With r2SCAN+rVV10, we obtain for MgAl2(CN2)4 (R-3m) a ΔEf of -0.52 eV/atom.
Calculations on hexagonal LaTiSbS6 (P6_322) with r2SCAN+rVV10 yield a ΔEf of -1.12 eV/atom.
Calculations on orthorhombic Al2O(P2O7) (Imm2) with DFT-r2SCAN yield a ΔEf of -2.75 eV/atom. Measurements on AlPO4 (phase not stated) find a formation enthalpy of -1733.8 kJ/mol (single crystal, 298 K).
With DFT-r2SCAN, we obtain for orthorhombic CuCd2AuS4 (Cmmm) a ΔEf of -0.41 eV/atom.
Calculations on columbite-type tin dioxide (no spin) with r2SCAN+U+rVV10 yield a ΔEf of -1.98 eV/atom. In the lab, SnO2 (rutile, P42/mnm) shows a formation enthalpy of -138.8 kcal/mol.
With r2SCAN+rVV10, we obtain for monoclinic MgZrAs2Se6 (Pc) a ΔEf of -0.80 eV/atom.
Calculations on tetragonal SiTeSe (P4_2/nmc) with r2SCAN+rVV10 yield a ΔEf of -0.25 eV/atom.
Calculations on monoclinic ZrSnW2N6 (P2_1/c) with r2SCAN+rVV10 yield a ΔEf of -0.70 eV/atom.